When tetragonal Pd6AlSe2 (I4mm, No. 107) is calculated with r2SCAN, the phonon-limited resistivity at 300 K along the most conductive direction (r2SCAN) is 64.72 μΩ-cm.

We ran r2SCAN on orthorhombic SmMg2Ga4 (Immm, No. 71) and found that its phonon-limited resistivity at 300 K along the most conductive direction (r2SCAN) is 18.43 μΩ-cm.

We ran r2SCAN on trigonal tin sesquiselenide (Sn2Se3) (P-3m1, No. 164) and found that its phonon-limited resistivity at 300 K along the most conductive direction (r2SCAN) is 104.51 μΩ-cm, its resistivity anisotropy ρ_max/ρ_min (r2SCAN) is 1.72, its electrical resistivity due to phonon scattering at 77 K, calculated with Ziman's formula and the r2SCAN functional is 26.15 μΩ-cm, its r2SCAN phonon-limited TCR at 300 K is 0.342 % per K, its r2SCAN Drude scattering time τ at 300 K is 6.0 fs and its ħω_p (r²SCAN) is 2.59 eV.

When Hf4N3 (R-3m) is calculated with r2SCAN, the phonon-limited resistivity at 300 K along the most conductive direction (r2SCAN) is 27.35 μΩ-cm.

We ran r2SCAN on triclinic Cu2Te2Se (P-1, No. 2) and found that its phonon-limited resistivity at 300 K along the most conductive direction (r2SCAN) is 71.79 μΩ-cm.

We ran r2SCAN on cubic Th4GeAs3 (Pm-3m, No. 221) and found that its phonon-limited resistivity at 300 K along the most conductive direction (r2SCAN) is 18.46 μΩ-cm.

We ran r2SCAN on rhombohedral Li2AgGa2 (R-3m, No. 166) and found that its phonon-limited resistivity at 300 K along the most conductive direction (r2SCAN) is 10.03 μΩ-cm, its resistivity anisotropy ρ_max/ρ_min (r2SCAN) is 1.34, its electrical resistivity due to phonon scattering at 77 K, calculated with Ziman's formula and the r2SCAN functional is 1.98 μΩ-cm, its r2SCAN phonon-limited TCR at 300 K is 0.360 % per K, its r2SCAN Drude scattering time τ at 300 K is 10.0 fs and its ħω_p (r²SCAN) is 6.70 eV.

We ran r2SCAN on Hf2CuSi4 (Cmcm) and found that its phonon-limited resistivity at 300 K along the most conductive direction (r2SCAN) is 16.65 μΩ-cm.

We ran r2SCAN on B2 RhZn and found that its phonon-limited resistivity at 300 K along the most conductive direction (r2SCAN) is 4.70 μΩ-cm.

We ran r2SCAN on monoclinic Tb5AsSe5 (C2/m, No. 12) and found that its phonon-limited resistivity at 300 K along the most conductive direction (r2SCAN) is 23.84 μΩ-cm.

When orthorhombic Ir2ZrSi (Pnma, No. 62) is calculated with r2SCAN, the phonon-limited resistivity at 300 K along the most conductive direction (r2SCAN) is 68.36 μΩ-cm, the resistivity anisotropy ρ_max/ρ_min (r2SCAN) is 1.39, the electrical resistivity due to phonon scattering at 77 K, calculated with Ziman's formula and the r2SCAN functional is 13.92 μΩ-cm, the r2SCAN phonon-limited TCR at 300 K is 0.357 % per K, the r2SCAN Drude scattering time τ at 300 K is 8.1 fs and the ħω_p (r²SCAN) is 2.80 eV.

When Ag3ZnIn (P21/m) is calculated with r2SCAN, the phonon-limited resistivity at 300 K along the most conductive direction (r2SCAN) is 5.69 μΩ-cm, the resistivity anisotropy ρ_max/ρ_min (r2SCAN) is 1.86, the electron-phonon resistivity at 77 K in the Ziman approximation is 1.58 μΩ-cm, the r2SCAN phonon-limited TCR at 300 K is 0.343 % per K, the r2SCAN Drude scattering time τ at 300 K is 11.7 fs and the ħω_p (r²SCAN) is 7.51 eV.